AlInPAs (space group #6) by LDA (remark: doubtful: it includes the strain energy of another functional's geometry) -> ΔE_mix vs. R3m In₂PAs and R3m Al₂PAs 8.029 meV/atom